H-covered Si(001)-2×1, reaction Si2H6(g) + H* → SiH3* + SiH4(g) (exchange with a surface group; the molecule's Si atom gives one of its own H atoms to the leaving group, and takes the surface's) at a surface Si atom, 2.36 nm² cell
functional: transition-state theory on ωB97M-V//r2SCAN+rVV10 with a CCSD(T) cluster correction
remark: not checked against measurements
base-10 logarithm of the per-site rate (s⁻¹, per free site) of barrier crossing from the gas at 1 Torr and 400 °C: -9.7
base-10 logarithm of the per-site rate (s⁻¹, per free site) of barrier crossing from the gas at 1 Torr and 600 °C: -6.8
base-10 logarithm of the per-site rate (s⁻¹, per free site) of barrier crossing from the gas at 1 Torr and 800 °C: -5.0
base-10 logarithm of the per-site rate (s⁻¹, per free site) of barrier crossing from the gas at 1 Torr and 1000 °C: -3.7
lg(k/s⁻¹), adsorbed state → TS, at 400 °C: -2.3
lg(k/s⁻¹), adsorbed state → TS, at 600 °C: 1.1

amorphous In-Zn oxide (In:Zn = 1:3), O atom (bonded to 4 Zn; 3.81 Å from the defect) at an O vacancy holding one H (charge +1; as H on metal; the missing O was bonded to 1 In and 3 Zn; nearest metals Zn at 1.9 Å, In at 2.1 Å, Zn at 2.3 Å, Zn at 2.8 Å and Zn at 3.2 Å)
functional: r²SCAN
remark: not checked against measurements; a learned potential made the glass; without the cell's charged background, about 0.2 eV higher per unit of positive charge; with the core hole its sign may differ
initial-state ΔBE(O 1s) vs. the O mean in the defect-free film: -0.03 eV
ΔEB(O 1s, initial state) with respect to the same site in the defect-free cell: -0.03 eV

baddeleyite-type HfO₂, O vacancy defect complexed with an O vacancy defect, in its lowest form at each charge
functional: HSE
remark: the supercell may bias an open shell's anisotropy; not checked against measurements
lowest principal elastic dipole moment at charge +1 and EF = Ev (positive sign: defect expands the lattice): -5.2 eV
intermediate principal value of the force dipole tensor (elastic dipole, positive for dilation of the crystal) in the +1 charge state, EF at the valence band top: -4.0 eV
maximum eigenvalue of the elastic dipole tensor Pij for q = +1 and EF = E_VBM (positive = expansive): -0.2 eV

epsilon-TaN (space group #189), r2SCAN structure
functional: GGA-PBEsol
average Fermi velocity: 7.37 ×10⁵ m/s

indium phosphide (InP), Co atom occupying an In lattice site, charge -1, 3 unpaired electrons, no free-carrier scattering, 1e20 defects/cm³
functional: PBEsol (partly with r2SCAN force constants) + T-matrix and Boltzmann transport
remark: the same calculation in r2SCAN missed its lab check on dopants that give free carriers; leaves out scattering by the defect's spin or reorientation
lattice thermal conductivity at 300 K with defect scattering from the mass difference only: 35.3 W/m·K

hydroxyl-covered monoclinic ZrO₂(1̄11) with a bridging OH density of 4.5 × 10¹⁴ cm⁻², surface O atom (bonded to H and Zr, and to Si of the adsorbate; 0.9 Å above the adsorbate-free surface's top heavy atom) beside reacted SiHCl3 (split into Cl2HSi (on O and Zr) and Cl (on Zr)), coverage 0.75 per nm²
functional: r2SCAN ΔSCF on r2SCAN+rVV10 geometries
remark: its lab check passed, but had no case like this; other products may be lower
O 1s BE (vs. E_vac of the adsorbate-free surface, one-point calibration to experiment): 537.27 eV
O 1s binding energy shift relative to the substrate peak: 2.61 eV
initial-state O 1s chemical shift referenced to the substrate signal: 1.21 eV
O 1s final-state shift vs. the substrate line: 1.40 eV

HN(CH₃)₂(a) → N(CH₃)₂(a) + H(a) on NiSi(111)-Ni/Si
functional: RPBE//rev-vdW-DF2
energy barrier for the surface reaction from the adsorbed initial state: 0.86 eV
energy of the activated complex relative to the reactant in the gas phase: 0.14 eV

zinc telluride (ZnTe), H atom occupying a Te lattice site
functional: HSE
remark: this method missed its lab check
maximum stable charge state, q_max: 1 e
minimum stable charge q_min: -2 e

reaction 1/2 [RhCl(CO)2]2(g) + 1/2 [AlCl3]2(g) + 2 H2(g) → RhAl(s) + 2 CO(g) + 4 HCl(g)
functional: optB88-vdW//rev-vdW-DF2
remark: this method missed its lab check, putting depositions too far uphill
electronic contribution to the reaction energy: 3.41 eV
ΔrG at 200 °C, pi = 1 bar for every gas: 1.24 eV
ΔrG at 300 °C, pi = 1 bar for every gas: 0.82 eV
ΔrG at 400 °C, pi = 1 bar for every gas: 0.40 eV

an O vacancy near the interface of amorphous SiO2 on amorphous InGaZnO4 (model 2), 1.7 Å into the amorphous SiO2 from interface 1, at a site bonded to 2 Si
functional: TASK
remark: one site in one model; a nearby site is lower; a lower state of another sort isn't counted; includes a wider rearrangement of the stack; not converged with the cell's size; the same calculation in HSE06 missed its lab check
disproportionation energy U_eff for 2 D^q → D^(q+1) + D^(q−1), q = +1: -1.16 eV

amorphous indium gallium zinc oxide with an atomic ratio of In:Ga:Zn = 1:3:2, O atom (bonded to 3 Ga; 2.98 Å from the defect) at an O vacancy holding one H (charge +1; as H on metal; the missing O was bonded to 2 Ga and 1 Zn; nearest metals Ga at 1.9 Å, Zn at 1.9 Å, Ga at 2.4 Å, Ga at 3.7 Å and Zn at 3.9 Å)
functional: r²SCAN
remark: such values missed their lab check; a learned potential made the glass
C_Q (e²qQ/h) of ¹⁷O: 6.10 MHz
asymmetry ηQ of the quadrupole coupling tensor: 0.12

the gas-phase dissociative ionization e⁻ + AlHBr2 → AlBr2⁺ + H + 2 e⁻
functional: PBE0-D3(BJ)//ωB97X-D3(BJ)
remark: not checked against measurements
reaction threshold energy from thermochemistry at 0 K: 10.93 eV

Cu2O(100) with 5.6 bridging OH per nm² (a model of copper's native oxide), reaction O-H* + SiMe3(NMe2) → O-SiMe3* + HNMe2 (SiMe3(NMe2) = (dimethylamino)trimethylsilane), 1.43 nm² cell, gas at 10 Pa
functional: transition-state theory on optB88-vdW//r2SCAN+rVV10
remark: not checked against measurements
Arrhenius activation energy for desorption of the gaseous product at 250 °C: 0.64 eV
lg(k_des/s⁻¹) for gaseous product desorption, T = 250 °C: 10.6

beryllium-doped TiO₂ anatase (1 Be in place of titanium and 1 vacant oxygen site in 8 formula units), lowest arrangement found, stress-free, space group P1
functional: r2SCAN+rVV10
remark: not checked against measurements
average Ti–ligand bond length: 1.916 angstrom
Ti-site ECoN: 5.3
average Be–ligand bond length: 1.640 angstrom
Be-site ECoN: 3.9

initially bare Ge(100), with buckled dimers (p(2×2)), after adsorbing 4.7 Br per nm², 1.28 nm² cell
functional: r2SCAN+rVV10
remark: this method missed its lab check on level shifts
surface-modification-induced change in vacuum level relative to the electrostatic potential at the slab center: 0.99 eV

asymmetric 22.6° grain boundary (13 -11 3)/(7 13 -9) (Σ13) in fluorite CoSi2
functional: PBEsol + Landauer transport
remark: the same calculation in r2SCAN missed its lab check on pure metals' clean boundaries; may not be converged
area-normalized resistance: 1.88 fΩ m²
mean electron reflectivity seen from the (13 1̄1 3) grain: 60.2 %
mean electron reflectivity seen from the (7 13 9̄) grain: 60.8 %
specific Landauer conductance (per unit area): 0.3220 ×10¹⁵ S/m²

a-Ga-Zn-O (cation ratio Ga:Zn = 1:5), O atom (bonded to 1 Ga and 2 Zn; 2.90 Å from the defect) at an O vacancy (charge +2; the missing O was bonded to 4 Zn; nearest metals Zn at 1.9 Å, Zn at 2.4 Å, Zn at 2.7 Å, Zn at 2.8 Å and Ga at 3.1 Å)
functional: HSE06 on r2SCAN geometries
remark: such values missed their lab check; a learned potential made the glass; includes a lasting rearrangement of the glass
C_Q (e²qQ/h) of ¹⁷O: 4.77 MHz

gaseous WI2, name: tungsten diiodide
functional: ωB97M-V//ωB97X-D3(BJ)
W 5d weight in the excess-electron MO of the relaxed anion: 74 %
I 5p weight in the excess-electron MO of the relaxed anion: 24 %
r_rms of the extra electron's orbital in the relaxed anion: 1.9 angstrom

gaseous W(O)Me2⁻, doublet, anion of: dimethyloxotungsten
functional: ωB97M-V//ωB97X-D3(BJ)
ΔEel(doublet → quartet): 0.42 eV

the gas-phase dissociative ionization e⁻ + VOF → VF + O⁺ + 2 e⁻
functional: CCSD(T)//ωB97X-D3(BJ)
remark: not checked against measurements; a large triples correction
reaction threshold energy from thermochemistry at 0 K: 20.17 eV

alpha-GeTe (space group R3m), Si on Te's site
functional: r2SCAN+rVV10 with HSE06 band edges + a hydrogenic model with r2SCAN's band mass
remark: spin-orbit coupling matters here, and is left out; this method missed its lab check
trap level Et − Ev (0/-): 0.00 eV
trap depth Ec − Et (0/-): 0.72 eV
trap level Et − Ev (-/2-): 0.00 eV
trap depth Ec − Et (-/2-): 0.72 eV

Si-terminated hexagonal MoSi₂(101̄1) with adsorbed SiH₃Cl
functional: detailed balance with unit sticking on rev-vdW-DF2
remark: this method missed its lab check on binding energies
log10 of the rate constant for desorption in s⁻¹ at 200 °C: 11.8
log10 of the rate constant for desorption in s⁻¹ at 300 °C: 12.2
log10 of the rate constant for desorption in s⁻¹ at 400 °C: 12.5

B-Ta2O5 (space group C2/c), La on Ta's site
functional: r²SCAN
closest lanthanum–oxygen distance, charge state +4: 2.24 angstrom
off-center distance of the La dopant, charge state +4: 0.58 angstrom
closest lanthanum–oxygen distance, charge state +2: 2.25 angstrom
off-center distance of the La dopant, charge state +2: 0.48 angstrom
closest lanthanum–oxygen distance, charge state 0: 2.26 angstrom
off-center distance of the La dopant, charge state 0: 0.46 angstrom

wurtzite AlN with Li on 8.33% of the cation sites and Ta on 8.33% of the cation sites, stress-free, one quasi-random Al40Li4Ta4N48 cell
functional: LDA
open-circuit longitudinal sound velocity along the c axis: 8.12 km s⁻¹

atomic F adsorbed on amorphous SiO2 with 4.1 Si-CH3 per nm², coverage 0.69 per nm²
functional: r2SCAN+rVV10
remark: one small patch, and a learned potential made the glass; at best metastable, as a reacted form is lower in r2SCAN+rVV10
shortest adsorbate–surface F–Si distance: 1.60 angstrom

amorphous In-Ga oxide (In:Ga = 2:1), O atom (bonded to 4 In; 3.06 Å from the defect) at interstitial H (charge -1; as a hydroxyl; nearest metals In at 2.4 Å, In at 2.6 Å, In at 2.7 Å, In at 2.8 Å and Ga at 3.1 Å)
functional: r²SCAN
remark: such values missed their lab check; a learned potential made the glass; metals trap two of the electrons, and in HSE06 such forms are almost never as stable as charge +1
C_Q (e²qQ/h) of ¹⁷O: -2.55 MHz
asymmetry ηQ of the quadrupole coupling tensor: 0.60

Ir(111) slab with a p(2×2) array of O adatoms in threefold fcc positions (¼ monolayer), C atom (bonded to 3 C and Ir) of intact adsorbed (1,3-cyclohexadiene)(methylcyclopentadienyl)iridium, coverage 0.98 per nm²
functional: r2SCAN on r2SCAN+rVV10 geometries
Bader charge on C in the ground state: -0.03 e
Bader atomic charge q(C) in the core-hole final state, hole charge counted: -1.20 e
number of electrons gained by the adsorbate on core-hole formation from Bader analysis, which overestimates the charge transfer: 0.62

gaseous W(CO)4(NH3)⁺, doublet, cation of: amminetetracarbonyltungsten
functional: ωB97X-D3(BJ)
max. Hirshfeld spin population per carbonyl ligand: 0.18
Hirshfeld spin population on the NH3 ligand: 0.02

a-InGaZnO₄ (low density, 4.75 g/cc), Zn atom (bonded to 4 O; 2.47 Å from the defect) at interstitial H (charge -1; as a hydroxyl; nearest metals Zn at 2.5 Å, In at 2.8 Å, Ga at 2.9 Å, In at 2.9 Å and Ga at 3.5 Å)
functional: LAK on r2SCAN geometries
remark: such values missed their lab check; a learned potential made the glass; it may ionize in a larger cell; metals trap two of the electrons, and in HSE06 such forms are almost never as stable as charge +1; includes a lasting rearrangement of the glass
⁶⁷Zn quadrupolar coupling constant C_Q: -12.7 MHz

amorphous Al3O3N, one He atom, at one cell's lowest site, centred 2.26 Å from the nearest atom of the undisturbed glass, closest contact He to O 2.33 Å, at rest
functional: r2SCAN+rVV10
remark: a learned potential made the glass
Bader topological charge of He: -0.04 e
maximum displacement magnitude among the glass matrix atoms: 0.11 angstrom
strain energy E_strain of the host glass: 0.04 eV

Co (space group #225), suspended (100)-oriented film, 1.21 nm in thickness,, 7 atomic layers
functional: GGA-PBEsol
largest local magnetic moment on any atom: 1.81 μB
min. on-site moment μ_min (negative if antiparallel to μ_max): 1.58 μB
sum of local magnetic moments per 7-atom cell: 11.62 μB

N_O in amorphous Ga-Zn oxide (Ga:Zn = 2:1), at an O site originally bonded to Ga at 1.81 Å, Ga at 1.88 Å, Zn at 1.99 Å, Fermi level at the conduction band minimum, against ½N2 and ½O2
functional: r²SCAN
remark: a learned potential made the glass; not checked against measurements, and a related check on crystals missed; a single hole may be bound too weakly; one site in one model
ΔEf (charge 0): 4.37 eV